Within HSE06 ΔSCF on r²SCAN+rVV10 geometries, a surface Hf atom (bonded to 6 O, and to Cl of the adsorbate; 1.9 Å below the adsorbate-free surface's top heavy atom) beside intact adsorbed Cl2 on HfO₂(1̄11) (monoclinic, hydroxylated, 2.3 terminal OH nm⁻² + 2.3 bridging OH nm⁻²) (adsorbate coverage of 0.76 per nm²) (remark: its lab check passed, but had no case like this; less sure for a transition metal in a compound) is found to have a Hf 4f7/2 core-level shift with respect to the substrate line of 0.23 eV.

A Hf atom (in C10H10ClHf; bonded to Cl and 10 C, and to O of the surface) of the adsorbed product of the step O-H* + HfCp2Cl2 → O-Hf(C5H5)2Cl* + HCl on silanol-terminated SiO₂ (α-cristobalite, (101) face) with 4.9 single ≡Si–OH sites per nm² (adsorbate coverage of 0.61 per nm²) was studied in r²SCAN ΔSCF on r²SCAN+rVV10 geometries (remark: not checked against measurements; the product may have lower forms; less sure for a transition metal in a compound), where its core-level Hf 4f7/2 binding-energy shift (relative to Hf bonded to 2 Cl and 10 C in gaseous HfCp2Cl2) equals 0.14 eV, its initial-state part of the Hf 4f7/2 shift (relative to Hf bonded to 2 Cl and 10 C in gaseous HfCp2Cl2) equals 0.64 eV and its final-state (screening) part of the Hf 4f7/2 shift (relative to Hf bonded to 2 Cl and 10 C in gaseous HfCp2Cl2) equals -0.50 eV.